crystal & space group & theory & result \\
\hline
tetragonal AsNa$_3$S$_4$ & P$\bar{4}$2$_1$c & GGA-PBE & conduction-band effective mass 0.64 m0 \\
cubic CuNi$_2$W & Fm$\bar{3}$m & PET-OMat-S (machine-learned potential) & formation energy per atom 0.1 eV/atom \\